DFT results

compound	system	functional	remark	¹⁷O quadrupole coupling constant (C_Q) [MHz]
low-density non-crystalline InGaZnO4 (mass density 4.75 g/cm³)	O atom (bonded to 2 In, 1 Ga and 1 Zn at 2.00 to 2.17 Å), pristine structure from quench run 5	r²SCAN with semicore states	such values missed their lab check; a learned potential made the glass	1.90